First-principles data

Task: estimate the DFT-r2SCAN result for BiThO₃F (space group P4/nmm).
Answer: total magnetic moment per atom 0.00 μB per atom

Q: What does DFT-r2SCAN give for Hf3Cd (space group R3m)?
A: The E_form is 0.00 eV per atom.